DFT results

monoclinic Ca2MgSbO6 (space group P2_1/c) by r²SCAN -> electronic density of states N(E_F) with SO coupling 0.45 per eV per atom
NbVZn4 (space group F-43m) by r²SCAN -> Zn–Zn nearest-neighbor distance 2.47 Å, nearest-neighbour Nb–Zn distance 2.90 Å, nearest-neighbour V–Zn distance 2.90 Å
cubic TiCoNiGa (space group F-43m) by r²SCAN with spin–orbit coupling -> spin-only magnetisation 0.47 T
triclinic AgNiBr6 (space group P-1) by r²SCAN+U+rVV10 -> nearest-neighbour Ni–Br distance 2.50 Å, nearest-neighbour Ag–Br distance 2.51 Å, Br–Br nearest-neighbor distance 2.53 Å